DFT results

At the PBEsol+D3 level, Ba3PbO4 in P4mm (remark: doubtful: it includes the strain energy of another functional's geometry) shows an E_mix (ref. PbO and BaO, both P4/nmm) of -21.05 meV/atom.